Q: What does LDA give for a neutral Te interstitial in Nb3WSeTe7 [Cm] (36-atom cell)?
A: The density of states within about 0.4 eV of the Fermi level is 0.616 states/eV per atom.

Q: What does HSEsol give for monoclinic Mg2HgZnSe2S2 [C2, no. 5]?
A: The energy of mixing from Mg2HgZnSe4 and Mg2HgZnS4 in the I-42m structure is 3.657 meV/atom.

Task: estimate the r2SCAN result for Ga substituting for In (site 4 of 4) in In4Au3SnBi [P3m1] (1 in 16).
Answer: lattice constant a 4.644 Å, lattice constant c 11.90 Å, mean distance from the doped site to its 10 nearest neighbours 3.172 Å and change in volume per atom -0.680 %

Q: What does r2SCAN+rVV10 give for the (110) face of cubic MgZrCo2 [Fm-3m, no. 225] (4.3 Å film)?
A: The work function is 3.85 eV.

Task: estimate the HISS result for the (101) face of tetragonal ordered Rb2S0.5Se0.5 [P4/mmm, no. 123] (9.0 Å film).
Answer: electron affinity 0.90 eV

Task: estimate the r2SCAN result for a neutral S-on-Pd antisite in LaPd3S4 [Pm-3n] (32-atom cell).
Answer: mean outward shift of the defect site's first shell of neighbours 0.032 Å and largest shift of a host atom 0.051 Å

Task: estimate the rMS-RPBEl result for the neutral Sc vacancy (3-fold site) in trigonal Sc3C2 [P-3m1, no. 164] (35-atom cell).
Answer: density of states within about 0.4 eV of the Fermi level 0.441 states/eV per atom

Q: What does AM05 give for the (110) face of cubic VCrFe2 [F-43m, no. 216] (6.0 Å film) (remark: doubtful: it includes the strain energy of another functional's geometry)?
A: The surface energy is 3.24 J/m2.

Task: estimate the PBEsol+SOC result for the (110) face of cubic ThS2 [Fm-3m, no. 225] (11.7 Å film).
Answer: calculated band gap 1.74 eV

Q: What does MGGAC give for neutral interstitial P in triclinic InGaAlP3 [P1, no. 1] (24-atom cell) (remark: doubtful: the moment doesn't fit the electron count, so bands are partly filled on this k-mesh)?
A: The calculated widest gap near the Fermi level is 0.901 eV and the calculated gap between filled and empty levels is 0.000 eV.

Task: estimate the PBEsol result for the neutral C vacancy (next to 1 Mo, 2 Ti and 3 Zr) in monoclinic Zr2TiMoC4 [C2/m, no. 12] (32-atom cell, from the pure elements).
Answer: formation energy 0.30 eV

Q: What does BEEF-vdW give for an ultrathin sheet of rhombohedral Ag2RuBr6 [R-3, no. 148] (1 layer)?
A: The formation energy is -0.43 eV/atom.